La6Ag5Al (Cmmm); DFT-r2SCAN; L* value: 78; a* (CIELAB colour): 1; yellowness (b*): 3; CIELAB chroma: 3
Ni9Zn2Al (P4/mmm); DFT-r2SCAN; L* value: 85; a* (CIELAB colour): -1; yellowness (b*): 4; CIELAB chroma: 4
CaScIn4O8 (R3m); DFT-r2SCAN; L* value: 33; a* (CIELAB colour): -11; yellowness (b*): -3; CIELAB chroma: 11
Sc4Ag2ZnIn (R-3m); DFT-r2SCAN; L* value: 72; a* (CIELAB colour): -1; yellowness (b*): 0.00; CIELAB chroma: 1
CuInTe2 (Pmn21); r²SCAN+rVV10; L* value: 61; a* (CIELAB colour): 5; yellowness (b*): -5; CIELAB chroma: 7
Y2Ir7B3 (P6/mmm); DFT-r2SCAN; L* value: 78; a* (CIELAB colour): 1; yellowness (b*): 0.00; CIELAB chroma: 1
SrIn2Ga2 (I4/mmm); DFT-r2SCAN; L* value: 83; a* (CIELAB colour): -2; yellowness (b*): -2; CIELAB chroma: 3
MnPd2Ag (I4/mmm); DFT-r2SCAN; L* value: 82; a* (CIELAB colour): 1; yellowness (b*): -2; CIELAB chroma: 2
Ba2CaPt4Sb3 (P-4m2); r²SCAN+rVV10; L* value: 72; a* (CIELAB colour): 7; yellowness (b*): 9; CIELAB chroma: 12
MoN (P63/mmc); DFT-r2SCAN; L* value: 82; a* (CIELAB colour): 3; yellowness (b*): 24; CIELAB chroma: 24
YMg5In6 (Immm); DFT-r2SCAN; L* value: 88; a* (CIELAB colour): 0.00; yellowness (b*): -1; CIELAB chroma: 1
Y4IrPd3 (Pmm2); DFT-r2SCAN; L* value: 77; a* (CIELAB colour): 0.00; yellowness (b*): 3; CIELAB chroma: 3
SiSe2F5 (C2/m); r²SCAN+rVV10; L* value: 39; a* (CIELAB colour): -1; yellowness (b*): -9; CIELAB chroma: 9
HfNb2B6 (P6/mmm); DFT-r2SCAN; L* value: 81; a* (CIELAB colour): 2; yellowness (b*): 16; CIELAB chroma: 16
Ba2Rh6SnAs (R-3); DFT-r2SCAN; L* value: 79; a* (CIELAB colour): 2; yellowness (b*): 0.00; CIELAB chroma: 2
Ba3Ge5 (Cmcm); DFT-r2SCAN; L* value: 69; a* (CIELAB colour): -4; yellowness (b*): -1; CIELAB chroma: 4
Ti3Zn2In (P4/mmm); DFT-r2SCAN; L* value: 77; a* (CIELAB colour): 1; yellowness (b*): 1; CIELAB chroma: 2
Ca5YPd6 (Cmmm); DFT-r2SCAN; L* value: 85; a* (CIELAB colour): -1; yellowness (b*): 19; CIELAB chroma: 19
Ba2In3Bi2 (C2/m); r²SCAN+rVV10; L* value: 75; a* (CIELAB colour): 1; yellowness (b*): -4; CIELAB chroma: 4
Zr3Ta3FeGa2 (P-62m); DFT-r2SCAN; L* value: 76; a* (CIELAB colour): 1; yellowness (b*): 3; CIELAB chroma: 3
La4Au (I4/mmm); DFT-r2SCAN; L* value: 83; a* (CIELAB colour): 0.00; yellowness (b*): -3; CIELAB chroma: 3
BaSrB12 (Fm-3m); DFT-r2SCAN; L* value: 63; a* (CIELAB colour): -1; yellowness (b*): 1; CIELAB chroma: 1
Sr3Ni4Ga4 (I-43m); DFT-r2SCAN; L* value: 77; a* (CIELAB colour): -2; yellowness (b*): 5; CIELAB chroma: 6
Ba2NiPt3Sn4 (P-4m2); DFT-r2SCAN; L* value: 80; a* (CIELAB colour): -1; yellowness (b*): 11; CIELAB chroma: 11